According to r2SCAN+rVV10, BaSi6 (#12) has a mass per unit volume of 3.28 g/cm^3, an E_compound − E_competing phases of 73 meV/atom, a cohesive energy per atom of 4.57 eV per atom and a DOS at EF of 0.06 per eV per atom.
At the DFT-r2SCAN level, rhombohedral mercury titanate (#161) shows a mass per unit volume of 8.54 g/cm^3, an E_compound − E_competing phases of 70 meV/atom and a cohesive energy per atom of 4.82 eV per atom.
At the DFT-r2SCAN level, YbMgS2 (#156) shows a volume per atom of 23 Å3/atom.
At the DFT-r2SCAN level, Mg2Ti4C3O3 (#51) shows a volume per atom of 10 Å3/atom.
At the DFT-r2SCAN level, KIr2Si2 (#139) shows a mass per unit volume of 8.56 g/cm^3, an E_compound − E_competing phases of 43 meV/atom and a DOS at EF of 0.40 per eV per atom.
At the r2SCAN, of the electrons alone, at long wavelengths level, SbTeBr (#62) shows a birefringence of 0.842 and an index of refraction of 3.071.
At the the free ion's multiplets level, neodymium dititanate (#4) shows an effective magnetic moment of the free f ion at 300 K of 3.7 μB.
According to DFT-r2SCAN, LuCo2Si2 (#139) has a net magnetization of 0.0 Bohr magnetons per atom.
According to the Bethe-Salpeter equation (on r2SCAN's bands), Ge2OF2 (#12) has an Eb^BSE (lowest singlet exciton) of 0.829 eV, a splitting between the lowest singlet and the lowest bright exciton of 198 meV, an E(first non-dark singlet) − E(S1) of 198 meV, a total oscillator strength f_tot of the first bright exciton of 2.59 per nm³, an oscillator strength of the first bright exciton along its strongest polarization direction of 7.8 per nm³ and a singlet–triplet exchange splitting of the lowest exciton of 729.4 meV.
According to DFT-r2SCAN, Nb2NCl2 (#166) has an rms Fermi velocity of 3.39 10⁵ m/s and an average in-plane plasma frequency (r2SCAN) of 4.16 eV.
According to r2SCAN, of the electrons alone, at long wavelengths, rhombohedral sodium niobium oxide (#161) has an index of refraction of 2.186 and a birefringence of 0.079.
At the HSE06, on the structure from r2SCAN level, cubic perovskite barium lithium fluoride shows an electronic contribution to the relative permittivity at the HSE06 level of 2.44.
According to DFT-HSE06, cubic pyrochlore yttrium digermanate has a net magnetization of 0.0 Bohr magnetons per atom.
According to DFT-r2SCAN, NaCuHfSe2S (#63) has an electron effective mass for density of states calculations of 0.84 m₀, a minimum directional electron effective mass of 0.21 m₀, a heaviest principal electron mass of 2.13 m₀, a vertical energy gap from the conduction band edge to the next band up of 0.22 eV, a m*_DOS,h of 0.93 m₀ and a mh* along the lightest direction of 0.23 m₀.
According to DFT-r2SCAN, Dy2Cu2As (#194) has a volume per atom of 21 Å3/atom.
According to DFT-r2SCAN, ordered PdIn0.5Al0.5 (#123) has a volume per atom of 16 Å3/atom.